Computed values

1. Mg4TaO5 (No. 87): HSE06 (remark: without LO-TO splitting) highest zone-center phonon 538 cm-1
2. InGa2Te2 (R3m): PET-OMat-S (machine-learned potential) (remark: without LO-TO splitting) highest zone-center phonon 131 cm-1
3. HfNbSi2C4 (No. 156), -2.25% biaxial (0001) strain at constant perpendicular cell length: HSE06 (remark: without LO-TO splitting) highest zone-center phonon 868 cm-1
4. Ta3Cu2Al3 (No. 156): PBEsol (remark: without LO-TO splitting) highest zone-center phonon 345 cm-1
5. HfTiMnCo (No. 99): PBEsol (remark: without LO-TO splitting) highest zone-center phonon 308 cm-1
6. Te2As2Se (No. 166): r²SCAN+D3(BJ) (remark: without LO-TO splitting) highest zone-center phonon 226 cm-1
7. CdLaYAl (No. 216): PBEsol (remark: without LO-TO splitting) highest zone-center phonon 201 cm-1
8. Ta2ZrN3 (No. 46): PBEsol (remark: without LO-TO splitting) highest zone-center phonon 679 cm-1